First-principles data

Task: estimate the transition-state theory on optB88-vdW//r2SCAN+rVV10 result for the reaction O-H* + Ru(EtCp)2 → O-Ru(EtCp)* + EtCpH (Ru(EtCp)2 = bis(ethylcyclopentadienyl)ruthenium) at a full inhibitor layer of HCOOH (bound by HCOOH + OH* → CHO2* + H2O; 1.4 per nm²), less one molecule per cell, on methylated amorphous SiO2 with 2.8 Si-CH3/nm² and 1.4 OH/nm² (model of SiOCH) (1.45 nm² cell, gas at 10 Pa) (remark: not checked against measurements; one patch of a glass that a learned potential made; the slab may have a lower form; with estimated vibrations).
Answer: log10 of the net rate per site in s⁻¹ at 150 °C, ignoring competing reactions -20.7, log10 of the net rate per site in s⁻¹ at 250 °C, ignoring competing reactions -16.0 and log10 of the net rate per site in s⁻¹ at 350 °C, ignoring competing reactions -12.9

Q: What does transition-state theory on optB88-vdW//r2SCAN+rVV10 give for the reaction [C5HF6O2]* + Ru(EtCp)2 → EtCp* + [C5HF6O2]Ru(EtCp) (Ru(EtCp)2 = bis(ethylcyclopentadienyl)ruthenium) at a full inhibitor layer of hexafluoroacetylacetone (enol) (bound by Hhfac + NH2* → C5HO2F6* + NH3; 1.7 per nm²) on amorphous Si3N4 with 4.3 NH2 and 4.3 NH per nm² (1.16 nm² cell, gas at 10 Pa) (remark: not checked against measurements; from a constrained structure, not a true saddle; its edge-sharing tetrahedra may be unusually reactive; one patch of a glass that a learned potential made; the final products' energy is unknown; the slab has a lower form; with estimated vibrations)?
A: The log10 of the net rate per site in s⁻¹ at 150 °C, ignoring competing reactions is -50.3, the log10 of the net rate per site in s⁻¹ at 250 °C, ignoring competing reactions is -41.0 and the log10 of the net rate per site in s⁻¹ at 350 °C, ignoring competing reactions is -34.6.

Task: estimate the transition-state theory on optB88-vdW//r2SCAN+rVV10 result for the reaction C6H4N3* + H2O → benzotriazole + OH* at a full inhibitor layer of benzotriazole (bound by benzotriazole → C6H4N3* + ½ H2; 4.7 per nm²) on bare Cu(111) surface (1.48 nm² cell, gas at 10 Pa) (remark: r2SCAN+rVV10 missed its lab check on layers' densities and losses; includes a rearrangement of the surface; other bonds change too).
Answer: log10 of the net rate per site in s⁻¹ at 150 °C, ignoring competing reactions -5.0, log10 of the net rate per site in s⁻¹ at 250 °C, ignoring competing reactions -2.7, log10 of the net rate per site in s⁻¹ at 350 °C, ignoring competing reactions -1.3 and log10 of the net rate per site in s⁻¹ at 450 °C, ignoring competing reactions -0.2

Task: estimate the transition-state theory on optB88-vdW//r2SCAN+rVV10 result for the reaction HexSH → C6H13S* + H* (by S-H scission; HexSH = hexanethiol) on amorphous HfO2 with 6.7×10¹⁴ OH/cm² (1.19 nm² cell, gas at 10 Pa) (remark: r2SCAN+rVV10 missed its lab check on sticking probabilities; one patch of a glass that a learned potential made; other bonds change too; the product can fall back, so it assumes a further step that takes 1 s; with estimated vibrations).
Answer: log10 of the net rate per site in s⁻¹ at 150 °C, ignoring competing reactions -4.7, log10 of the net rate per site in s⁻¹ at 250 °C, ignoring competing reactions -5.6, log10 of the net rate per site in s⁻¹ at 350 °C, ignoring competing reactions -7.0 and log10 of the net rate per site in s⁻¹ at 450 °C, ignoring competing reactions -8.1

Task: estimate the transition-state theory on rev-vdW-DF2//r2SCAN+rVV10 result for the reaction Hf(NMe2)4 → Hf(NMe2)3* + NMe2* (Hf(NMe2)4 = tetrakis(dimethylamido)hafnium) at a full inhibitor layer of butylphosphonic acid (bound by BuPO3H2 → PC4H10O3* + ½ H2; 5.9 per nm²) on bare Mo(110) surface (1.54 nm² cell, gas at 10 Pa) (remark: not checked against measurements; a structure isn't fully relaxed; a surface atom is drawn up, over an unknown barrier; an inhibitor lifts off the surface, over an unknown barrier; from a constrained structure, not a true saddle; includes a rearrangement of the surface; its electronic state is in doubt; the final products' energy is unknown; the inhibitors move aside, over an unknown barrier; the top may be a constrained point on the way into the layer; with estimated vibrations).
Answer: log10 of the net rate per site in s⁻¹ at 150 °C, ignoring competing reactions -75.7, log10 of the net rate per site in s⁻¹ at 250 °C, ignoring competing reactions -62.4 and log10 of the net rate per site in s⁻¹ at 350 °C, ignoring competing reactions -53.4

Q: What does transition-state theory on HSE06-D3(BJ)//r2SCAN+rVV10 give for the reaction O-H* + MoOCl4 → O-MoOCl3* + HCl on amorphous Ta2O5 with 4.7 OH per nm² (1.27 nm² cell, gas at 10 Pa) (remark: r2SCAN+rVV10 missed its lab check on sticking probabilities; a lower path may exist; a proton moves first, over the path's highest saddle; includes a surface proton's move; one patch of a glass that a learned potential made; other bonds change too; the slab has a lower form)?
A: The log10 of the net rate per site in s⁻¹ at 150 °C, ignoring competing reactions is 4.2, the log10 of the net rate per site in s⁻¹ at 250 °C, ignoring competing reactions is 4.2, the log10 of the net rate per site in s⁻¹ at 350 °C, ignoring competing reactions is 4.1 and the log10 of the net rate per site in s⁻¹ at 450 °C, ignoring competing reactions is 4.1.

Q: What does transition-state theory on optB88-vdW//r2SCAN+rVV10 give for the reaction [C2H5S]* + Ru(tmm)(CO)3 → [C2H5S]Ru(tmm)(CO)2* + CO (Ru(tmm)(CO)3 = tricarbonyl(trimethylenemethane)ruthenium) at a full inhibitor layer of ethanethiol (bound by EtSH → C2H5S* + ½ H2; 6.3 per nm²) on bare Ru(0001) surface (1.57 nm² cell, gas at 10 Pa) (remark: not checked against measurements; from a constrained structure, not a true saddle; the final products' energy is unknown; with estimated vibrations)?
A: The log10 of the net rate per site in s⁻¹ at 150 °C, ignoring competing reactions is -56.0, the log10 of the net rate per site in s⁻¹ at 250 °C, ignoring competing reactions is -45.5 and the log10 of the net rate per site in s⁻¹ at 350 °C, ignoring competing reactions is -38.4.

Q: What does transition-state theory on rev-vdW-DF2//r2SCAN+rVV10 give for the reaction C5H7O2* + H* → Hacac at a full inhibitor layer of acetylacetone (enol) (bound by Hacac + OH* → C5H7O2* + H2O; 2.0 per nm²) on amorphous TiO2 with 4.1×10¹⁴ OH/cm² (1.46 nm² cell) (remark: r2SCAN+rVV10 missed its lab check on layers' densities and losses; a higher saddle may lie on the way; one patch of a glass that a learned potential made; the loss may only thin the layer)?
A: The log10 of the net rate per site in s⁻¹ at 150 °C, ignoring competing reactions is 1.6, the log10 of the net rate per site in s⁻¹ at 250 °C, ignoring competing reactions is 4.8, the log10 of the net rate per site in s⁻¹ at 350 °C, ignoring competing reactions is 7.0 and the log10 of the net rate per site in s⁻¹ at 450 °C, ignoring competing reactions is 8.5.

Task: estimate the transition-state theory on optB88-vdW//r2SCAN+rVV10 result for the reaction butanal → C4H7O* + H* (by C-H scission) on amorphous MoO3 surface bearing 4.1 OH groups per square nanometer, a model of the native oxide on Mo metal (1.46 nm² cell, gas at 10 Pa) (remark: r2SCAN+rVV10 missed its lab check on sticking probabilities; from a constrained structure, not a true saddle; its electronic state is in doubt; one patch of a glass that a learned potential made; other bonds change too; the product can fall back, so it assumes a further step that takes 1 s; with estimated vibrations).
Answer: log10 of the net rate per site in s⁻¹ at 150 °C, ignoring competing reactions -16.3, log10 of the net rate per site in s⁻¹ at 250 °C, ignoring competing reactions -13.4, log10 of the net rate per site in s⁻¹ at 350 °C, ignoring competing reactions -11.8 and log10 of the net rate per site in s⁻¹ at 450 °C, ignoring competing reactions -11.8

Q: What does transition-state theory on r2SCAN+rVV10 give for the reaction Mo(cht)(CO)3 → C10H7MoO3* + H* (by C-H scission; Mo(cht)(CO)3 = tricarbonyl(cycloheptatriene)molybdenum) at a full inhibitor layer of (dimethylamino)trimethylsilane (bound by SiMe3(NMe2) → SiC5H14N* + ½ H2; 2.0 per nm²), less one molecule per cell, on bare W(110) (1.48 nm² cell, gas at 10 Pa) (remark: not checked against measurements; an unconfirmed saddle; assumes that the H is carried off; other bonds change too; with estimated vibrations)?
A: The log10 of the net rate per site in s⁻¹ at 150 °C, ignoring competing reactions is 4.2, the log10 of the net rate per site in s⁻¹ at 250 °C, ignoring competing reactions is 4.1 and the log10 of the net rate per site in s⁻¹ at 350 °C, ignoring competing reactions is 4.1.

Task: estimate the transition-state theory on r2SCAN+rVV10 result for the reaction Hthd → thd* + H* (by O-H scission; Hthd = 2,2,6,6-tetramethyl-3,5-heptanedione (enol)) on amorphous Al2O3 with 7.2×10¹⁴ OH/cm² (2.22 nm² cell, gas at 10 Pa) (remark: this method missed its lab check on sticking probabilities; one patch of a glass that a learned potential made; the product can fall back, so it assumes a further step that takes 1 s; the slab has a lower form; with estimated vibrations).
Answer: log10 of the net rate per site in s⁻¹ at 150 °C, ignoring competing reactions -10.1, log10 of the net rate per site in s⁻¹ at 250 °C, ignoring competing reactions -10.0, log10 of the net rate per site in s⁻¹ at 350 °C, ignoring competing reactions -10.9 and log10 of the net rate per site in s⁻¹ at 450 °C, ignoring competing reactions -11.6

Q: What does transition-state theory on r2SCAN+rVV10 give for the reaction O-H* + MoOCl4 → O-MoOCl3* + HCl on TiN(111) covered by a complete O layer continuing the N sublattice, with H on one third of the O atoms (0.93 nm² cell, gas at 10 Pa) (remark: this method missed its lab check on sticking probabilities; a lower path may exist; includes a rearrangement of the surface; with estimated vibrations)?
A: The log10 of the net rate per site in s⁻¹ at 150 °C, ignoring competing reactions is 4.2, the log10 of the net rate per site in s⁻¹ at 250 °C, ignoring competing reactions is 4.2, the log10 of the net rate per site in s⁻¹ at 350 °C, ignoring competing reactions is 4.1 and the log10 of the net rate per site in s⁻¹ at 450 °C, ignoring competing reactions is 4.1.

Task: estimate the transition-state theory on r2SCAN+rVV10 result for the reaction Mo(CO)6 → Mo(CO)5* + CO on wurtzite CoO(0001) with 5.7 bridging OH per nm² (a model of native cobalt oxide) (1.40 nm² cell, gas at 10 Pa) (remark: this method missed its lab check on sticking probabilities).
Answer: log10 of the net rate per site in s⁻¹ at 150 °C, ignoring competing reactions -4.2, log10 of the net rate per site in s⁻¹ at 250 °C, ignoring competing reactions -3.6, log10 of the net rate per site in s⁻¹ at 350 °C, ignoring competing reactions -3.2 and log10 of the net rate per site in s⁻¹ at 450 °C, ignoring competing reactions -2.8

Task: estimate the transition-state theory on r2SCAN+rVV10 result for the reaction O-H* + SiMe2(NMe2)2 → O-SiMe2(NMe2)* + HNMe2 (with further changes of bonds; SiMe2(NMe2)2 = bis(dimethylamino)dimethylsilane) on a-WO3 with 4.1 OH/nm² (W native oxide model) (1.46 nm² cell, gas at 10 Pa) (remark: this method missed its lab check on sticking probabilities; a lower path may exist; one patch of a glass that a learned potential made; other bonds change too; the saddle may be that of another motion).
Answer: log10 of the net rate per site in s⁻¹ at 150 °C, ignoring competing reactions 4.3, log10 of the net rate per site in s⁻¹ at 250 °C, ignoring competing reactions 4.3, log10 of the net rate per site in s⁻¹ at 350 °C, ignoring competing reactions 4.2 and log10 of the net rate per site in s⁻¹ at 450 °C, ignoring competing reactions 4.2

Task: estimate the transition-state theory on r2SCAN+rVV10 result for the reaction C3H9OSi* + H* → C3H10OSi at a full inhibitor layer of (dimethylamino)trimethylsilane (bound by SiMe3(NMe2) + H* → SiC3H9* + C2H7N; 3.0 per nm²) on hydroxylated ZrO2(-111) in the monoclinic phase, with 4.5 bridging OH/nm² (1.33 nm² cell) (remark: this method missed its lab check on layers' densities and losses; the loss may only thin the layer).
Answer: log10 of the net rate per site in s⁻¹ at 150 °C, ignoring competing reactions -4.1, log10 of the net rate per site in s⁻¹ at 250 °C, ignoring competing reactions 0.2, log10 of the net rate per site in s⁻¹ at 350 °C, ignoring competing reactions 3.1 and log10 of the net rate per site in s⁻¹ at 450 °C, ignoring competing reactions 5.2

Q: What does transition-state theory on optB88-vdW//r2SCAN+rVV10 give for the reaction BuSH → C4H9S* + H* (by C-H scission; BuSH = butanethiol) on bare Ir(111) surface (1.02 nm² cell, gas at 10 Pa) (remark: r2SCAN+rVV10 missed its lab check on sticking probabilities; assumes that the H is carried off; with estimated vibrations)?
A: The log10 of the net rate per site in s⁻¹ at 150 °C, ignoring competing reactions is 3.6, the log10 of the net rate per site in s⁻¹ at 250 °C, ignoring competing reactions is 4.3, the log10 of the net rate per site in s⁻¹ at 350 °C, ignoring competing reactions is 4.3 and the log10 of the net rate per site in s⁻¹ at 450 °C, ignoring competing reactions is 4.2.